{"compound": "tetragonal SrSnO3", "space_group": "I4/mcm", "system": "(110) surface, ending in O over Sn2O2, from the bulk band edges", "method": "HSE06", "electron affinity χ [eV]": 3.31}